Compound & Space group & Method & Remark & Result \\
\hline
Sc(SH)S (1 1 0) surface & No. 109 & r²SCAN & - & surface energy 0.4 J/m2 \\
Sr$_{3}$MoO$_{6}$ & No. 14 & r²SCAN & - & magnetic moment 0.0 μB/atom \\
Ba$_{3}$HgMn$_{2}$(SO$_{4}$)$_{6}$ & No. 149 & r2SCAN+U & - & bulk modulus 33 GPa \\
ThPd$_{2}$Ge$_{2}$ & No. 139 & r²SCAN & - & shear modulus 49 GPa; Young's modulus 131 GPa \\
Ni$_{3}$Al$_{2}$ (1 1 0) surface & No. 139 & r²SCAN & on (110), with the saddle 0.02 eV below the gas & barrier to splitting gaseous H2O in r2SCAN 0.00 eV \\
BaC$_{2}$S$_{2}$O$_{6}$F$_{6}$ & No. 15 & r2SCAN+rVV10 & - & magnetic moment 0.0 μB/atom \\
CsB$_{4}$O$_{6}$ & No. 148 & r²SCAN & - & shear modulus 26 GPa; Young's modulus 66 GPa \\
HfTi$_{3}$O$_{8}$ & No. 21 & HSE06 & - & computed band gap 3.8 eV \\